Calculated properties

BEEF-vdW gives the neutral Sc$_{Sr}$ defect (site 2 of 2) in Sr$_3$ScTa$_2$O$_9$ (space group P$\bar{3}$m1) (supercell size: 30 atoms) a D(E) averaged from about 0.4 eV below to about 0.4 eV above E$_F$ of 0.189 states/eV per atom.